atomic O adsorbed on TiN(111), with a full layer of O in the places of the next N, coverage 1.08 per nm² / vdW-DF2 (remark: an idealized termination; a bond of the surface opens) / shortest adsorbate–surface O–Ti distance: 1.64 angstrom